The band of the antisymmetric deformation of CH3 bonded to Si (mixed with the antisymmetric deformation of CH3 bonded to Ru and Si; 2 modes per cell) at the reacting site before the step SiMe3* → SiMe2* + Me* (earlier: SiMe3(NMe2) dissociates at its bond to NMe2) on bare ruthenium (0001) substrate (simulation cell of 1.0 nm²) was studied in rev-vdW-DF2 (remark: such values missed their lab check in r2SCAN+rVV10), where its harmonic freq. (intensity-weighted avg.) equals 1398 1/cm.
Within RPBE//r²SCAN+rVV10, the ligand transfer F* + HBr → Br* + HF, which hands Br to a top Hf atom (originally bonded to 5 F and 3 O) on fluorinated (-111)-oriented slab of monoclinic HfO2 with 18.3 × 10¹⁴ fluorine atoms per cm² (cell area 1.31 nm²) (remark: not checked against measurements; a surface atom is also pulled from its site; other bonds change too; the starting site has a lower form; the surface is metastable, as it has a lower form) is found to have a reaction energy with products still adsorbed, relative to the separated reactants of -0.56 eV.
an added Au atom in a-Ni50Ta50 (relaxation started from the biggest holes in the network, averaged over sites) was studied in DFT (r2SCAN) (remark: not checked against measurements; a learned potential made the glass), where its solution energy relative to bulk Au equals 0.48 eV.
Within hybrid DFT (HSE06), an O atom (bonded to 1 Ga at 2.05 Å, 2 Zn at 2.05 to 2.13 Å and 1 In at 2.09 Å; 2.9 Å from the defect's centre; 6.2 Å into the amorphous InGaZnO4 from the interface) at an O vacancy with added F (charge +1; 3.5 Å into the amorphous InGaZnO4 from the interface) in a stack of amorphous SiO2 on amorphous InGaZnO4 (model 2) (remark: one small model of the interface) is found to have a net charge on O from ground-state IAO population analysis of -1.03 e.